DFT results

free-standing Hf0.5Zr0.5O2 slab (parent phase: tetragonal P42/nmc, orientation: (110), cation layers: 6), indexed using lattice parameters 3.6, 3.6 and 5.2 Å, alternating planes of hafnium and zirconium, uptake of 1 HCl per 26 Å² cell on each face by PBEsol on r2SCAN+rVV10 geometries (remark: not checked against measurements; the bare film is only metastable; it may have no barrier to the lower form; only metastable) -> E_ads per HCl on the clean slab (negative if exothermic) -1.741 eV
free-standing (011) slab of polar orthorhombic (Pca21) HfO2 with 12 cation layers, polarization along c, 1 OH⁻ adsorbed on the positive surface and 1 H⁺ on the negative surface per 37 Å² cell by one-shot HSE06 on r2SCAN+rVV10 orbitals and geometries (remark: not checked against measurements; the bare film is only metastable) -> energy of reaction of the pristine film with H2O, per charge pair formed on its faces (negative if exothermic) -3.414 eV
a free-standing (001) film of 6 cation layers cut from antipolar orthorhombic (Pbca) ZrO2, indexed on a 10.1 × 5.3 × 5.1 Å cell, with 2 H2O taken up on each face per 53 Å² cell by r2SCAN on r2SCAN+rVV10 geometries (remark: the same calculation in r2SCAN+rVV10 missed its lab check; the bare film is only metastable) -> E_ads per H2O on the clean slab (negative if exothermic) -2.188 eV